1. InLiO₂ (R3̄m): DFT (r2SCAN) E_ST (hole) 0.52 eV, STH level depth 1.54 eV
2. InBe₂AgTe₄ (I4̄): hybrid DFT (HSE06) calculated smallest direct band-gap energy E_g,dir 1.64 eV
3. LiMgN (Fddd): r2SCAN+rVV10 average volume per atom 10 Å³ per atom
4. (1 1 0) Ti₂PbO₆ surface (P4₂/mnm): r2SCAN+rVV10 ionization energy (IE) calculated with a semilocal XC functional 7.48 eV, electron affinity at the semilocal level 6.06 eV